DFT results

orthorhombic MgTiN2 (space group Pnma) by DFT (PBE) -> magnetic moment per atom 0.00 μB per atom
orthorhombic FeTa2Se6 (space group Cmcm) by r2SCAN+rVV10 -> magnetic moment per atom 0.00 μB per atom
tetragonal NaMn2SbSe (space group P4mm) by r2SCAN meta-GGA -> magnetic moment per atom 0.00 μB per atom
orthorhombic CuS2 (copper disulfide) (space group Pnnm) by r2SCAN meta-GGA -> magnetic moment per atom 0.00 μB per atom
monoclinic Rb5Pb6O9 (space group C2/m) by r2SCAN meta-GGA -> magnetic moment per atom 0.00 μB per atom
monoclinic CsLuSiS4 (space group C2/m) by HSEsol -> magnetic moment per atom 0.00 μB per atom
hexagonal Ti6Os7P5 (space group P-6) by r2SCAN meta-GGA -> magnetic moment per atom 0.00 μB per atom
tetragonal Pd2Pt4Si3 (space group I-4m2) by DFT (PBE) -> magnetic moment per atom 0.00 μB per atom
rhombohedral Li4Ni9Si3 (space group R32) by r2SCAN meta-GGA -> magnetic moment per atom 0.00 μB per atom
LiAuS2 (space group P42/mmc) by r2SCAN meta-GGA -> magnetic moment per atom 0.00 μB per atom
tetragonal CaLa4Sb4Te (space group I4/mmm) by r2SCAN meta-GGA -> magnetic moment per atom 0.00 μB per atom
cubic TiMo (space group Pm-3m) by r2SCAN+rVV10 -> magnetic moment per atom 0.00 μB per atom
tetragonal Zr2CrH6 (space group I4/mmm) by r2SCAN meta-GGA -> magnetic moment per atom 0.37 μB per atom
tetragonal Rb2ScCl5 (space group P4/mmm) by r2SCAN+rVV10 -> magnetic moment per atom 0.00 μB per atom
monoclinic Li3MgNbO5 (space group C2/c) by r2SCAN+U -> magnetic moment per atom 0.00 μB per atom
IrAu3Zn4 (space group I4/mmm) by r2SCAN meta-GGA -> magnetic moment per atom 0.00 μB per atom
monoclinic NaWSbO6 (space group Pc) by r2SCAN meta-GGA -> magnetic moment per atom 0.00 μB per atom
KLaH3 (space group P4/nmm) by DFT (PBE) -> magnetic moment per atom 0.00 μB per atom
CaAgFeF6 (space group R-3) by r2SCAN meta-GGA -> magnetic moment per atom 0.00 μB per atom
tetragonal ThAsSe (space group P4/nmm) by r2SCAN meta-GGA -> magnetic moment per atom 0.00 μB per atom
orthorhombic MoReFeB2 (space group Cmmm) by r2SCAN meta-GGA -> magnetic moment per atom 0.00 μB per atom
Ni3PbBiS2 (space group R-3m) by r2SCAN meta-GGA -> magnetic moment per atom 0.00 μB per atom
tetragonal HfNi4Be4 (space group P42/nmc) by r2SCAN meta-GGA -> magnetic moment per atom 0.00 μB per atom
tetragonal RbFe2Cl2F5 (space group I4/mmm) by r2SCAN+rVV10 -> magnetic moment per atom 0.00 μB per atom